Calculated properties

WC run on (100)-oriented ZnCd2S2Se surface (space group Imm2, No. 44), 6.1 Å slab (remark: doubtful: it includes the strain energy of another functional's geometry) finished: γ_surf = 0.50 J/m2
GGA-PBEsol run on AsP2N5 (space group Cm) finished: volumetric mass density = 4.244 g/cm3, average distance from each atom to its closest neighbor = 1.691 Å, lattice parameter a = 13.96 Å, lattice parameter b = 2.705 Å, unit cell dimension c = 4.532 Å, β (conventional cell) = 108.9 deg
PBE+D3(BJ) run on SiP, neutral P vacancy (VP) (site 1 of 3) in a sheet, supercell of 36 atoms, under silicon-rich conditions (remark: doubtful: it includes the strain energy of another functional's geometry) finished: defect formation energy = 2.81 eV
PET-MAD-S 1.6 (machine-learned potential) run on (001)-oriented rock-salt HfN surface, 11.2 Å slab finished: γ_surf = 1.44 J/m2
rSCAN run on (0001)-oriented D019 AlZr3 surface, 7.5 Å slab finished: vacuum work function = 4.05 eV
HSE run on GaAlN2 (space group R-3m), (11-20) surface, 4.4 Å film (remark: doubtful: the step to a band edge, which was taken from another method's bands, may not hold here) finished: calculated E_gap = 0.00 eV
PBE0@PBE run on Ga4TeSe2S (space group P3m1, No. 156), neutral Se-on-Te antisite defect (SeTe), 32-atom simulation cell finished: calculated widest DOS gap near the Fermi level EF = 1.942 eV, calculated energy separation between the highest filled and lowest empty states = 1.942 eV
HSEsol run on (100)-oriented CuLiO2 surface (space group C2/m, No. 12), 12.5 Å slab finished: calculated lowest direct band-gap energy E_dir = 2.461 eV
r²SCAN+rVV10 run on (110)-oriented rock-salt PbSe surface, 8.6 Å slab finished: ionization potential (IP) = 4.83 eV
WC run on CGeSi14 (space group P-42m, No. 111), P substitutional on Si (PSi) (site 4 of 5), on 1 of 28 sublattice sites (remark: doubtful: it includes the strain energy of another functional's geometry) finished: substitution energy E_sub = 0.14 eV
GGA-PBEsol run on (11-20)-oriented Ag surface (space group R-3m, No. 166), 8.6 Å slab finished: D(E) averaged from about 0.2 eV below to about 0.2 eV above EF = 0.343 states/eV per atom
LDA run on GeCSi10 (space group Cm, No. 8) (remark: doubtful: it includes the strain energy of another functional's geometry) finished: E_f = 0.15 eV atom⁻¹
SCAN run on (11-20)-oriented MgGeN2 surface (space group P3m1, No. 156), 11.2 Å slab (remark: doubtful: it includes the strain energy of another functional's geometry) finished: γ_surf = 1.26 J/m2
r²SCAN run on CdZnS2 (space group P3m1) finished: lattice parameter a = 3.969 Å, unit cell dimension c = 6.583 Å
r²SCAN run on AuPt3 (space group Pm-3m, No. 221) finished: D(E) averaged from about 0.4 eV below to about 0.4 eV above EF = 0.970 states/eV per atom
GGA-PBEsol run on macedonite (TiPbO3), Bi substitutional on Ti (BiTi), dopant: Bi, 12.5% finished: lattice parameter a = 3.873 Å, unit cell dimension c = 4.470 Å, average distance from the dopant site to its 5 nearest neighbors = 2.164 Å, change in cell volume per atom = 6.569 %